Calculated properties

Hg2Zn3Se2STe2 in P1, P1 order with 59% unlike pairs by SevenNet-l3i5 (machine-learned potential) → mean atomic volume 27.8 A^3/atom
SnBiTe₃ in P3̄1m by r2SCAN+D3(BJ) → mean atomic volume 36.2 A^3/atom